Computed values

According to Boltzmann equation in the hybrid HSE06, K2CuV2O7 in P-42_1m (temperature: 300) has a mode-averaged relative phonon linewidth ⟨Γ/ω⟩ (HSE06 + BTE, 300 K) of 9.29 %.